First-principles data

compound; symmetry; system; theory; remark; result
silver grain-boundary diffusion along the CSL Σ5 (310)[001] symmetric tilt boundary in face-centred cubic gold; -; -; r²SCAN; "this method missed its lab check; may depend on the cell's width"; "Ag–V pair migration energy along [1-30] (Au sites) 0.62 eV; E_m of the Ag interstitial/interstitialcy along [001] 0.48 eV; E_m of the Ag interstitial/interstitialcy along [1-30] 0.48 eV"
SiH3SiH2 adsorbate on Si-terminated TaSi2(10-12) bearing 6.5 I atoms nm⁻²; -; 1.53 nm² of surface per periodic cell; r²SCAN+rVV10//rev-vdW-DF2; "the same calculation in rev-vdW-DF2 missed its lab check on clean surfaces; the surface itself rearranges; an adsorbed state may be short-lived; the search may have missed a lower arrangement of the layer"; "formation energy relative to SiH4(g) and H2(g) 0.69 eV; ΔE_ads relative to the clean surface (positive = weaker adsorption) 2.25 eV"
bixbyite In2O3; -; silver-on-indium substitution, In site with C2 symmetry, neutral charge state, defect concentration 1 × 10²⁰ cm⁻³; PBEsol (partly with r²SCAN force constants) + T-matrix and Boltzmann transport; "the same calculation in r2SCAN missed its lab check; the change in the bonds probably reaches beyond the atoms calculated"; "average defect scattering rate of 0.5 THz phonons from mass contrast alone 6.3e-05 ns⁻¹; average defect scattering rate of 1 THz phonons from mass contrast alone 0.0010 ns⁻¹; average defect scattering rate of 1.5 THz phonons from mass contrast alone 0.0055 ns⁻¹; average defect scattering rate of 2 THz phonons from mass contrast alone 0.020 ns⁻¹; average defect scattering rate of 3 THz phonons from mass contrast alone 0.15 ns⁻¹; average defect scattering rate of 4 THz phonons from mass contrast alone 0.46 ns⁻¹"
reaction Ru(Me-amd)(CO)2* → Ru(CO)2* + Me-amd* on Ru/Si-terminated CsCl-type RuSi(110); -; Me-amd: N,N'-dimethylacetamidinate; rev-vdW-DF2; "the saddle has no imaginary mode on a rigid slab; the surface itself rearranges"; "Ru-N separation at the saddle point for the dissociating bond 2.66 angstrom; q_ads(TS), net Bader charge -1.25 e; zero-point vibrational energy correction to the forward reaction barrier -0.01 eV"
clean Pt(111); -; "Ru atom (in O3Ru; bonded to 3 O, and to Pt of the surface) of the adsorbed product of the step RuO4 → RuO3* + O*, 0.94 nm⁻² coverage"; PBEsol ΔSCF on r²SCAN+rVV10 geometries; "its lab check passed, but had no case like this; the program warned about the relaxation's electronic state; its calibration, in a metal, may not carry over; the product may have lower forms; less sure for a transition metal in a compound"; ruthenium 3d5/2 electron binding energy below the Fermi level after calibration against a single experimental peak 282.02 eV
reaction Sb(OH)(g) + e⁻ → Sb⁺(g) + OH(g) + 2e⁻; -; -; PBE0-D3(BJ)//ωB97X-D3(BJ); "not checked against measurements; an atom's spin-orbit lowering may be too small"; thermodynamic threshold (T = 0 K) 11.73 eV
tetragonal (P42/nmc) Hf0.25Zr0.75O2 with Ba on 6.25% of the cation sites and compensating vacancies on 3.12% of the O sites; -; stress-free, one quasi-random Zr23Hf7Ba2O62 cell; r²SCAN+rVV10; the tetragonal cell is distorted, and is tetragonal only on average; "crystallographic density 6.996 g/cm3; effective polar-mode frequency 236 cm^-1"
S substituting for Si at the coherent interface of C54 TiSi2(001) with O-terminated α-quartz SiO2(0001); -; one solute atom per 0.59 nm², matched at 1:1 surface cells, rotated by 0.1°, SiO2 strained by -2.9% and -3.4%, with a the shortest axis and c the longest; PBEsol; "not checked against measurements; an idealized interface, with no sites tried inside the SiO2"; solute segregation energy to the energetically preferred site from a substitutional site in bulk TiSi2 (negative if bound) -0.71 eV
non-crystalline Ga-Zn oxide of metal composition Ga:Zn = 1:1; -; O atom (bonded to 3 Ga at 1.85 to 1.87 Å), defect-free, melt-quenched sample 2; HSE06 on r²SCAN geometries; "such values missed their lab check; a learned potential made the glass"; ¹⁷O quadrupolar coupling constant C_Q 5.04 MHz
the reaction cyclo[CH2CHCHCHCHCHCHCH]* → cyclo[CCHCH2CHCHCHCHCH]* + H* on Cu(111); -; -; r²SCAN+rVV10//rev-vdW-DF2; the same calculation in rev-vdW-DF2 missed its lab check; E_a from the adsorbed reactant 1.49 eV
wurtzite AlN; -; calcium-on-aluminum substitution, most stable configuration of each charge state; HSE06; not checked against measurements; "thermodynamic transition level ε(0/-1) relative to the valence band maximum at a hydrostatic volumetric strain of -1.5% 1.026 eV; thermodynamic transition level ε(0/-1) relative to the valence band maximum at a hydrostatic volumetric strain of +1.5% 1.008 eV; thermodynamic transition level ε(0/-1) relative to the valence band maximum under -2% biaxial strain in the (001) plane 1.240 eV; thermodynamic transition level ε(0/-1) relative to the valence band maximum under +2% biaxial strain in the (001) plane 0.789 eV; defect level E(0/-1) − E_v in the most stable orientation, uniaxially stressed along [100] to -1% strain 1.062 eV; defect level E(0/-1) − E_v in the most stable orientation, uniaxially stressed along [100] to +1% strain 0.976 eV"
gas-phase dissociative electron attachment e⁻ + SiH3(hmds) → SiH3⁻ + hmds; -; hmds: bis(trimethylsilyl)amido; ωB97M-V//ωB97X-D3(BJ); not checked against measurements; thermodynamic threshold (T = 0 K) 3.18 eV
Cu on W's site in amorphous WSi2; -; mean over sites; RPBE on r²SCAN geometries; "not checked against measurements; a learned potential made the glass"; substitutional energy with respect to bulk copper and bulk tungsten 0.97 eV
reaction of [TiO(H2O)5]²⁺ with C2H5NO2 in water to give [TiO(C2H5NO2)(H2O)4]²⁺ and H2O; -; ligand, in any protonation state: glycinate; PBE0-D3(BJ)/SMD//B3LYP-D4 with no outer waters; not checked against measurements, and ωB97M-V/SMD's mean absolute error on binding constants is 8.1 log units; log K at 25 °C 5.0
bare Ru(0001); -; "band of the rock of CH3 bonded to C (mixed with the twist of CH2 bonded to C and S; the higher in wavenumber of 2 such; one mode per cell) at the reacting site after the step EtSH → SEt* + H* (EtSH dissociates at a bond to H), 1.0 nm² cell"; PBEsol; "such values missed their lab check in r2SCAN+rVV10; the product may have lower forms"; vibrational frequency in the harmonic approximation 1190 cm^-1
antipolar Pbca HfO2 co-doped with 12.5% Ta on the cation sublattice and 6.25% N on the anion sublattice; -; stress-free, Hf28Ta4O60N4 SQS supercell, one configuration; LDA; not checked against measurements; "pseudocubic short-axis length 4.933 angstrom; intermediate-length cell edge in the pseudocubic setting 4.997 angstrom; length of the longest pseudocubic cell edge 5.163 angstrom"
single H substituting for one O in amorphous Ga–Zn oxide of composition Ga:Zn = 5:1; -; q = -1, H–Ga = 1.52 and 1.90 Å, nearest O at 2.17 Å from H; r²SCAN; "a learned potential made the glass; this method's wavenumbers just missed their lab check"; "wavenumber of the stiffest harmonic H mode 2126 cm^-1; Bader charge of H -0.43 e"
a-SiO2 with 4.1 OH/nm²; -; "etch step (*O)SiF3 + H2O(g) → *OH + SiF3(OH)(g) (H2O breaking the last Si-O back bond; once the site has reacted with 1 HF), Si site with initial d(Si–F) = 1.56, 1.57, 1.57 Å and d(Si–O) = 1.59 Å, 1.45 nm² supercell"; transition-state theory on rev-vdW-DF2//r²SCAN+rVV10; "r2SCAN+rVV10 missed its lab check on barriers; a higher saddle may lie on the way; one patch of a glass that a learned potential made; one site of one small amorphous model; the surface is metastable, as it has a lower form"; "log10 of the pseudo-first-order rate constant in s⁻¹ per free site, from the gas at 1 Torr and 250 °C -1.5; log10 of the pseudo-first-order rate constant in s⁻¹ per free site, from the gas at 1 Torr and 600 °C -0.1; log10(k/s⁻¹) from the adsorbed state at 25 °C -4.9; log10(k/s⁻¹) from the adsorbed state at 250 °C 2.4; log10(k/s⁻¹) from the adsorbed state at 600 °C 6.3"
wurtzite GaN doped with 16.7% Gd on the cation sites; -; (0001) film, -1% epitaxial strain, one Ga40Gd8N48 SQS supercell, single-domain state; PBEsol; the same calculation in r2SCAN+rVV10 missed its lab check; substrate-clamped piezoelectric constant d33,f in the out-of-plane direction 3.38 pm/V
amorphous In-Ga-Zn oxide (In:Ga:Zn = 4:1:1); -; "H atom (neighbours Ga at 1.79 Å (which has 4 O), In at 1.84 Å (5 O); nearest O at 2.47 and 2.49 Å) at an O vacancy holding one H (charge 0; as H on metal; the missing O was bonded to 1 In and 2 Ga; nearest metals In at 1.9 Å, Zn at 2.0 Å, In at 2.4 Å, In at 2.5 Å and Ga at 3.4 Å)"; LAK on r²SCAN geometries; "not checked against measurements; a learned potential made the glass; the structure isn't a minimum in HSE06; this form is never the stable one in HSE06"; "one-third of the trace of the ¹H hyperfine tensor 7.1 MHz; ¹H hyperfine interaction along the principal axis of weakest coupling 6.3 MHz; intermediate-magnitude principal value of the ¹H hyperfine tensor 6.6 MHz; principal value of A(¹H) with the largest magnitude 8.4 MHz"
gaseous AlBr3(CO); -; -; PBE0-D3(BJ); -; "d(Al-Br), centre to ligand 2.251 angstrom; d(Al-C), centre to ligand 2.155 angstrom; intrinsic atomic orbital charge on the central Al 0.72 e; Bader charge of the central Al atom 2.36 e"
reaction SiI* + H* → HI* + Si* on Si-terminated tetragonal MoSi2(112); -; -; harmonic transition-state theory on rev-vdW-DF2; "this method missed its lab check on barriers; the surface itself rearranges; only an estimate, as no saddle converged"; "log10 of the forward rate constant in site⁻¹ s⁻¹ at 200 °C and unit coverages 0.4; log10 of the forward rate constant in site⁻¹ s⁻¹ at 300 °C and unit coverages 2.6; log10 of the forward rate constant in site⁻¹ s⁻¹ at 400 °C and unit coverages 4.2"
BN; F-43m, cubic; interstitial boron, charge +2, spin 1/2, about C3v symmetry, nucleus: B with 4 N at 1.47 to 1.71 Å and 1 B at 1.72 Å, 1.72 Å from the atom with the most spin, mean of 3 alike; r²SCAN on HSE06 geometries; this charge is never the stable one; "¹¹B nuclear quadrupole coupling eQV_zz/h -2.62 MHz; net spin within the atom's Voronoi cell 0.021 electrons"
the reaction Al(CH3)2Cl2* → Al(CH3)2Cl* + Cl* on Al/Sc-terminated Al3Sc(111); -; -; RPBE//rev-vdW-DF2; this method puts whole depositions too far uphill; reaction energy for separately adsorbed reactants and products -0.26 eV
BaPd2P2; P4/mmm, tetragonal; r2SCAN-optimized geometry; r²SCAN + spin-orbit coupling; -; "product of bulk resistivity and electron mean free path for current along a, with constant mean free path 18.5 ×10⁻¹⁶ Ω m²; resistivity–mean free path product for transport along c, constant-λ approximation 37.5 ×10⁻¹⁶ Ω m²; ρ·λ (constant-MFP model, with ρ taken as 3/Tr σ) 22.2 ×10⁻¹⁶ Ω m²"
the aqueous cleavage of the Si-O bond of Si(OH)3-OSiH3 (a cluster model of SiO2) by H2PO4⁻; -; 3 further explicit waters, etchant at 1 mol/L, an alternative to the lowest path found, associative path; ωB97M-V/C-PCM//B3LYP-D4; this method missed its lab check; largest free energy barrier at 25 °C measured from the reactants or any preceding minimum 59.4 kJ mol⁻¹
bare non-crystalline InGaZnO4; -; C atom (bonded to 3 H and C) of intact adsorbed EtOH, 0.86 nm⁻² coverage; r²SCAN+rVV10; one small patch, and a learned potential made the glass; "interatomic distance between bonded C and H atoms 1.09 angstrom; r(C-C) 1.51 angstrom; height h above the top non-H atom of the adsorbate-free slab 1.3 angstrom"
[In(C6H12NO4)(H2O)3]²⁺ complex in water; -; "capped octahedral, singlet, ligand bound by 2 alcohol OH, 1 amine N and 1 carboxyl O, protonated at coordinated alcohol O ×2; ligand, in any protonation state: bicinate"; B3LYP-D4/C-PCM with 12 explicit outer waters; -; "average In–O(carboxyl) bond length 2.208 angstrom; mean bond length from In to the ligand's alcohol OH 2.291 Å; mean In–N_amine distance 2.406 angstrom; mean In–O(water) bond distance 2.252 angstrom; total number of HBs donated to the outer solvating waters 8; total number of HBs accepted from the outer solvating waters 3"
bare Co(0001); -; "bis(ethylcyclopentadienyl)ruthenium adsorbed on a full inhibitor layer of (dimethylamino)trimethylsilane (bound by SiMe3(NMe2) → SiC5H14N* + ½ H2; 2.0 per nm²), less one molecule per cell,, 1.47 nm² cell"; r²SCAN+rVV10; -; "shortest distance from the molecule's H to the surface's Co 2.53 angstrom; Δz of the precursor's Ru from the undisturbed layer's top heavy atom, positive above it -0.6 angstrom; Bader charge of the adsorbate -0.10 e"
amorphous phase of In-Ga-Zn-O with 3:2:1 cation stoichiometry; -; "In atom (neighbours O at 2.13, 2.16, 2.20, 2.21, 2.23 and 2.36 Å; nearest metal Ga at 3.16 Å; 2.63 Å from the defect) at interstitial H (charge 0; as H on metal; nearest metals Ga at 1.9 Å, In at 2.4 Å, In at 2.5 Å, In at 2.6 Å and Ga at 2.9 Å)"; LAK on r²SCAN geometries; "a learned potential made the glass; this form is never the stable one in HSE06"; "local s spin magnetization inside the PAW sphere -0.002 electrons; p-orbital spin population in the atom's PAW sphere -0.003 electrons; d component of the site-projected spin magnetisation (PAW sphere) -0.001 electrons"
AlN with dual cation substitution by Mg (25%) and Ta (12.5%) in the layered-hexagonal (h-BN-type) phase, layers held planar; -; lattice-matched in plane to wurtzite (0001), biaxially strained by -2%, one SQS supercell (Al30Mg12Ta6N48); r²SCAN+rVV10; -; "mean net Bader charge of Al 2.52 e; mean net Bader charge of Ta 2.51 e; mean net Bader charge of Mg 1.69 e; mean net Bader charge of N -2.31 e"
gas-phase reaction BBr3 + CH3OH → BBr2OCH3 + HBr; -; -; ωB97X-D3(BJ); -; "length of the reacting B–Br bond in the first reactant 1.89 angstrom; B–Br Mayer bond order in the first reactant (reacting bond) 1.38; net charge on the B atom in reactant 1 by Hirshfeld partitioning 0.09 e; bond distance d(H–O) (reactant 2, reacting bond) 0.96 angstrom; Mayer bond order in reactant 2 of the H–O bond involved in the reaction 0.98"